Calculated properties

## ordered Ta0.75Nb0.25CoGe in P-43m, uniaxial strain ∥ [110]: +1%
r²SCAN results
total energy per atom referenced to zero strain: 1.351 meV atom⁻¹
uniaxial stress (tension positive): 2.856 GPa